Calculated properties

compound, symmetry, case, functional, remark, result
CuScS2, P3m1, Sc_i center, r2SCAN with HSE06 band edges, further charges may be stable, emission width at 300 K (hole capture at charge +2) 0.30 eV
tetragonal magnesium orthotitanate, -, "Li_Mg center, multiplicity 4, Wyckoff letter c, fractional position 0.25, 0.25, 0.38", r2SCAN with HSE06 band edges, -, emission width at 300 K (electron capture at charge 0) 0.79 eV
barium dititanate, Pnma, "Ta_Ti center, multiplicity 4, Wyckoff letter c, fractional position 0.27, 0.25, 0.9", r2SCAN with HSE06 band edges, further charges may be stable, emission width at 300 K (hole capture at charge 0) 0.55 eV
RhSbSe, P213, Se vacancy, r2SCAN with HSE06 band edges, -, emission width at 300 K (electron capture at charge +1) 0.25 eV
YAG (YAG), Ia-3d, Ru_Y center, r2SCAN with HSE06 band edges, -, emission width at 300 K (electron capture at charge +1) 0.72 eV
Li5La5Si4N12, P-4b2, V_Si center, r2SCAN with HSE06 band edges, -, emission width at 300 K (electron capture at charge +2) 0.61 eV
zirconium trisulfide, Cmcm, "N_S center, Wyckoff position 8g (0.2, 0.91, 0.25)", r2SCAN+rVV10 with HSE06 band edges, -, emission width at 300 K (hole capture at charge -1) 0.37 eV
calcium indate, Fd-3m, N_O center, r2SCAN with HSE06 band edges, -, emission width at 300 K (hole capture at charge -1) 0.54 eV
monoclinic barium magnesium disilicate, -, Mg_Ba center, r2SCAN with HSE06 band edges, -, emission width at 300 K (electron capture at charge +1) 0.75 eV
palladium tetrafluoride, Fdd2, "O_F center, crystallographic site 16b, atomic coordinates (0.11, 0.09, 0.26)", r2SCAN with HSE06 band edges, -, emission width at 300 K (hole capture at charge -1) 0.25 eV
BiGaTeO6, P312, V_Ga center, r2SCAN with HSE06 band edges, further charges may be stable, emission width at 300 K (electron capture at charge 0) 0.84 eV
chalcopyrite MgSiAs2, I-42d, Si vacancy, r2SCAN with HSE06 band edges, further charges may be stable, emission width at 300 K (electron capture at charge +1) 0.42 eV
strontium magnesium molybdate, I4/m, Nb_Mo center, r2SCAN with HSE06 band edges, -, emission width at 300 K (electron capture at charge 0) 0.61 eV
Bi2Ge2Se5, P-3m1, "V_Se center, 2d site at (1/3, 2/3, 0.41)", r2SCAN+rVV10 with HSE06 band edges, "further charges may be stable; By its imaginary polar vibration the perfect crystal would distort at 0 K, and these numbers are for the undistorted form", emission width at 300 K (hole capture at charge +1) 0.25 eV
InAlO3, P6_3/mmc, "N_O center, 4f site at (1/3, 2/3, 0.09)", r2SCAN with HSE06 band edges, -, emission width at 300 K (electron capture at charge 0) 0.64 eV
silver selenite, P2_1/c, "F_O center, 4e site (0.31, 0.22, 0.81)", r2SCAN with HSE06 band edges, -, emission width at 300 K (hole capture at charge 0) 0.61 eV
Rb3Pr3P4S16, P-1, "V_Rb center, Wyckoff site 2i, x = 0.11, y = 0.19, z = 0.25", r2SCAN+rVV10 with HSE06 band edges, further charges may be stable, emission width at 300 K (electron capture at charge 0) 0.48 eV
KCu4AsS4, P2_1, H_i center, r2SCAN with HSE06 band edges, -, emission width at 300 K (hole capture at charge 0) 0.34 eV
high-temperature clinoenstatite (MgSiO3), C2/c, "Li on Mg's site, site 4e at 0 0.74 0.25", r2SCAN with HSE06 band edges, further charges may be stable, emission width at 300 K (electron capture at charge 0) 0.84 eV
3C-silicon carbide, F-43m, Y_Si center, DD-RSH-CAM, -, emission width at 300 K (electron capture at charge 0) 0.49 eV
polar orthorhombic hafnia, Pca2_1, Mo_Hf center, r2SCAN with HSE06 band edges, -, emission width at 300 K (electron capture at charge +1) 0.66 eV
Li4InAsO6, C2, In vacancy, r2SCAN with HSE06 band edges, further charges may be stable, emission width at 300 K (electron capture at charge -2) 0.81 eV
ordered Hf0.5Ti0.5O2, I-4m2, "V_O center, 4e site (0, 0, 0.21)", r2SCAN with HSE06 band edges, "further charges may be stable; By its imaginary polar vibration the perfect crystal would distort at 0 K, and these numbers are for the undistorted form", emission width at 300 K (hole capture at charge +1) 0.67 eV
BaAg2S2, P-3m1, S vacancy, r2SCAN with HSE06 band edges, further charges may be stable, emission width at 300 K (electron capture at charge +1) 0.43 eV
KZn2(BO3)Cl2, R32, B vacancy, r2SCAN with HSE06 band edges, -, emission width at 300 K (hole capture at charge -2) 0.71 eV
Ba2LaAg5S6, C2/m, Zr on La's site, r2SCAN with HSE06 band edges, further charges may be stable, emission width at 300 K (hole capture at charge 0) 0.35 eV
ordered Mg0.5Cd0.5Te, P3m1, Cd_i center, r2SCAN+rVV10 with HSE06 band edges, further charges may be stable, emission width at 300 K (hole capture at charge 0) 0.29 eV
CNAS (Ca3Al3NbSi2O14), -, P_Si center, r2SCAN with HSE06 band edges, -, emission width at 300 K (hole capture at charge 0) 0.75 eV
Li8N2Te, I41md, N vacancy, r2SCAN with HSE06 band edges, -, emission width at 300 K (electron capture at charge +2) 0.48 eV
Ge4Se9, Pca2_1, "V_Se center, Wyckoff site 4a, x = 0.15, y = 0.3, z = 0.09", hybrid DFT (HSE06), further charges may be stable, emission width at 300 K (hole capture at charge -1) 0.46 eV
MgPdPt2O6, Cmmm, Pd_Pt center, r2SCAN with HSE06 band edges, further charges may be stable, emission width at 300 K (hole capture at charge -1) 0.29 eV
Cs2Te2, Pbam, V_Cs center, r2SCAN+rVV10 with HSE06 band edges, further charges may be stable, emission width at 300 K (electron capture at charge 0) 0.29 eV